| Formula | Case | Method | Result |
|---|---|---|---|
| [RhCl(H2O)5]²⁺ dissolved in water | oct., spin mult. 1 | ωB97M-V/SMD//B3LYP-D4 with no outer waters | IAO-derived charge on the rhodium atom 1.33 e; IAO charge on the Cl ligand -0.51 e; IAO charge per coordinated H2O (avg.) 0.24 e; highest IAO charge on any H atom 0.454 e |
| [Rh(OH)4(H2O)2]⁻(aq) | oct., spin mult. 1 | ωB97M-V/SMD//B3LYP-D4 with no outer waters | IAO-derived charge on the rhodium atom 1.33 e; mean partial charge per coordinated hydroxide in the intrinsic atomic orbital basis -0.65 e; IAO charge per coordinated H2O (avg.) 0.14 e; highest IAO charge on any H atom 0.428 e |